compound & symmetry & theory & result \\
\hline
Na2BaSiSe4 & I-42m & SCAN & computed bandgap energy 2.67 eV \\
Ti2RhAl3 & P3m1 & PET-OMat-S (machine-learned potential) & bulk elastic modulus 111 GPa \\
hexagonal CdAgZn & P-6m2, #187 & DFT (PBEsol) & θD from the mean sound velocity 231.2 K \\
ScAlF6 & R-3 & OFR2 & E_form -3.74 eV atom⁻¹ \\